Computed values

With rev-vdW-DF2, we obtain for the band of the Si-O stretch of OH bonded to Hf and Si (one mode per cell) at the reacting site before the step O-H* + (O)2HfCl2* → (O)3HfCl* + HCl (earlier: HfCl4 binds at O-H and loses Cl as HCl, then the grafted group loses Cl as HCl to another O-H) on a-SiO2 (4.1 OH/nm²) (slab model with a cell area of 1.5 nm²) (remark: one small patch, and a learned potential made the glass) an average bond length for the stretching mode of 1.696 Å.